Calculated properties

Task: estimate the PET-OMat-S (machine-learned potential) result for rhombohedral ZrPtSi2 (space group R-3m, rhombohedral).
Answer: formation energy -0.69 eV per atom

Task: estimate the DFT (PBEsol) result for trigonal SrCaNI (space group P-3m1, trigonal).
Answer: formation energy -1.29 eV per atom

Q: What does DFT (PBEsol) give for tetragonal ZrGaTl2 (space group I4/mmm, tetragonal)?
A: The formation energy is -0.11 eV per atom.

Task: estimate the DFT (PBEsol) result for cubic NaLi3H4 (space group Pm-3m, cubic).
Answer: formation energy -0.34 eV per atom

Q: What does PET-OMAD-S (machine-learned potential) give for rhombohedral Mg2Pd3Sn2 (space group R3m, rhombohedral)?
A: The formation energy is -0.67 eV per atom.

Q: What does r²SCAN+D3(BJ) give for monoclinic Lu6P3TeSe2 (space group C2/m, monoclinic)?
A: The formation energy is -1.85 eV per atom.

Q: What does r2SCAN meta-GGA give for monoclinic Sr2Cu2ZrSe5 (space group C2/m, monoclinic)?
A: The formation energy is -1.48 eV per atom.

Q: What does PET-OMat-S (machine-learned potential) give for tetragonal LiPdH (space group P4/mmm, tetragonal)?
A: The formation energy is -0.42 eV per atom.